| Formula | Case | Functional | Remark | Density of states at the Fermi level [states/(eV atom)] |
|---|---|---|---|---|
| structurally amorphous Ru₄₅W₃₀N₂₅ | melt-quenched | r2SCAN on PBEsol geometries | a learned potential made the glass | 0.60 |